DFT results

We ran DFT-PBE on TiHfBN [R3m] (ε_biax = +1% in the (0001) plane) and found that its lattice constant a is 3.222 Å, its lattice constant c is 15.81 Å, its density is 8.801 g/cm³, its mean distance to the nearest neighbour is 2.252 Å, its shortest distance from Ti to its first shell of neighbours is 2.242 Å and its longest distance from Ti to its first shell of neighbours is 2.254 Å.
We ran DFT-PBE on Mg3B5C [Amm2] and found that its lattice constant a is 3.515 Å, its lattice constant b is 3.007 Å, its lattice constant c is 15.69 Å, its density is 2.783 g/cm³, its mean distance to the nearest neighbour is 1.961 Å and its shortest distance from B to its first shell of neighbours is 1.658 Å.
When ordered Hf0.5Zr0.25Ti0.25O2 [C222] (ε_biax = +1.2% in the (001) plane) is calculated with DFT-PBEsol, the lattice constant a is 5.629 Å, the lattice constant b is 10.45 Å, the lattice constant c is 5.489 Å, the density is 6.418 g/cm³, the mean distance to the nearest neighbour is 2.006 Å and the shortest distance from Zr to its first shell of neighbours is 2.084 Å.
We ran DFT-PBEsol on ordered Sc0.5In0.5Co3N [P4/mmm] (ε_biax = -3% in the (001) plane) and found that its lattice constant a is 3.671 Å, its lattice constant c is 7.775 Å, its density is 8.581 g/cm³, its mean distance to the nearest neighbour is 2.009 Å, its shortest distance from Co to its first shell of neighbours is 1.836 Å and its longest distance from Co to its first shell of neighbours is 1.964 Å.